First-principles data

Q: What does DFT (r2SCAN) give for a TiSe(11-20) slab (space group P-6m2, hexagonal) (d_slab = 6.7 Å)?
A: The mean distance to the nearest neighbour is 2.528 Å, the distance between the film's outermost nuclei is 5.665 Å and the shortest distance between two atoms is 2.501 Å.

Q: What does HISS give for the point defect V_O (q = 0) (site 2 of 3) in KH3Cu2P2O8F2 (space group C2/m, monoclinic) (supercell size: 36 atoms)?
A: The calculated gap between filled and empty levels is 3.679 eV, the net spin moment of the cell is 4 μB and the largest spin moment on one atom is 0.827 μB.

Task: estimate the DFT (PBEsol) result for ordered BaIn0.5Ga1.5O4 (space group R-3m, rhombohedral).
Answer: bulk modulus 128 GPa

Q: What does LAK give for Mg6BiSbN (space group F-43m, cubic)?
A: The formation energy is -0.27 eV/atom.

Task: estimate the TM result for the point defect In_Pd in ordered ZrPdCuGa0.5Al0.5 (space group P-4m2, tetragonal) (25% In doping).
Answer: density of states within about 0.4 eV of the Fermi level 0.336 states/eV per atom

Q: What does DFT (r2SCAN) give for the point defect N_C (next to 4 Hf and 2 Zr) in ordered Hf0.4Zr0.6C (space group C2/m, monoclinic) (1/15 substitution)?
A: The lattice constant a is 10.97 Å, the lattice constant b is 3.307 Å, the lattice constant c is 8.101 Å, the mean distance from the doped site to its 6 nearest neighbours is 2.341 Å and the change in volume per atom is -0.441 %.

Task: estimate the HISS result for BaV2F12 (space group P1, triclinic).
Answer: calculated band gap 5.82 eV

Q: What does DFT (LDA) give for a Ti4InSnC2(11-20) slab (space group P-6m2, hexagonal) (d_slab = 7.8 Å)?
A: The work function is 3.73 eV.

Q: What does DFT (r2SCAN) give for a neutral Ir-on-Na antisite in NaRaIrH6 (space group F-43m) (36-atom cell)?
A: The mean outward shift of the defect site's first shell of neighbours is -0.036 Å and the largest shift of a host atom is 0.067 Å.

Q: What does DFT (PBEsol) give for ordered Si0.5Ge0.5 (space group R3, rhombohedral)?
A: The calculated gap between filled and empty levels is 0.000 eV.

Q: What does r2SCAN+D3(BJ) give for a sheet of LiO2Cl (space group P42/ncm) (1 layer)?
A: The ionization energy is 5.44 eV.

Q: What does DFT (PBEsol) give for Hf2MnAu9 (space group P4/mmm)?
A: The volume is 17.5 Å³/atom.